First-principles data

Compound  Case  Theory  Remark  Absolute value of the change in the vacuum potential jump on dopant incorporation [eV]
slab model of the monoclinic HfO2 (-111) surface (P21/c, free-standing, 6 cation layers)  both faces carrying 2 H2O each, Y-doped (2 Y for Hf, 1 V_O) per 44 Å² cell, dopants in the middle of the film  r²SCAN+rVV10  not checked against measurements; sensitive to the arrangement of H  0.50